Calculated properties

Calculations on ZrNbAg12Sb2 (zirconium niobium silver antimonide) [I4/mmm] with HSE06 hybrid DFT yield a density of states within about 0.4 eV of the Fermi level of 0.476 states/eV per atom.